aqueous [CeF3(H2O)4] complex, distorted pentagonal bipyramidal, doublet | ωB97M-V/SMD//B3LYP-D4 with no outer waters | lowest Wiberg bond order from Ce to F: 0.58 | highest Wiberg bond order from Ce to F: 0.68 | lowest Wiberg bond order from Ce to water: 0.18 | highest Wiberg bond order from Ce to water: 0.24